Q: What does r2SCAN+rVV10 with HSE06 band edges give for 1L-phosphorene contacted by Pb(111) (remark: this method failed a lab check: a barrier's change between two contacts, against spectra)?
A: The electron barrier is 0.358 eV and the hole barrier is 1.16 eV.

Q: What does r2SCAN+rVV10 give for a cubic AlAs(110)/orthorhombic ZrGeTe4(010) junction?
A: The work of separation is 0.363 J/m², the shortest distance across is 2.93 Å and the interface dipole is 0.642 eV.

Task: estimate the r2SCAN+rVV10 result for a monoclinic MoO2(010)/orthorhombic AuSn4(001) junction.
Answer: work of separation 0.645 J/m², shortest distance across 2.06 Å and contact potential 1.67 eV

Q: What does r2SCAN+rVV10 with HSE06 band edges give for NaCl-type TmN(100) covered by rhombohedral Fe2O3(10-11) (remark: 4f levels left out)?
A: The valence offset (film less substrate) is -2.21 eV and the conduction offset (film less substrate) is 0.299 eV.

Q: What does r2SCAN meta-GGA give for lead sesquioxide(20-1) surface [P21/c, #14]?
A: The surface energy is 0.51 J/m².

Q: What does r2SCAN+rVV10 with HSE06 band edges give for Fm-3m Ar(111) on Fd-3m Ge(111), fit 3?
A: The valence offset (film less substrate) is -6.38 eV and the conduction offset (film less substrate) is 3.36 eV.

Task: estimate the r2SCAN+rVV10 result for a monoclinic Ni3Sn4(100)/cubic NbC(100) junction.
Answer: work of separation 2.58 J/m², shortest distance across 1.84 Å and contact potential 0.824 eV

Q: What does HSE06 hybrid DFT give for orthorhombic zinc tin nitride [Pna21, #33] (carriers: electrons)?
A: The least vertical distance from the electrons' band to the next, near its edge, in HSE06, up to 5 eV is 2.73 eV.

Q: What does r2SCAN with HSE06 band edges give for Mn on amorphous Al2O3 (remark: a learned potential made the glass; doubtful)?
A: The hole barrier is 4.13 eV.

Task: estimate the r2SCAN+rVV10 with HSE06 band edges result for tetragonal Ba2OTe(001) covered by tetragonal Si3Ge(110) [diamond structure (100)].
Answer: valence offset (film less substrate) 1.01 eV and conduction offset (film less substrate) -0.579 eV

Task: estimate the r2SCAN+rVV10 with HSE06 band edges result for tetragonal TlInSe2(110) covered by hexagonal BeO(10-10).
Answer: valence offset (film less substrate) -3.73 eV and conduction offset (film less substrate) 4.92 eV

Q: What does r2SCAN+rVV10 with HSE06 band edges give for cubic ZrRu(110)/hexagonal BN(0001) (remark: this method failed a lab check: a barrier's change between two metals on one substrate)?
A: The electron barrier is 1.96 eV and the hole barrier is 3.55 eV.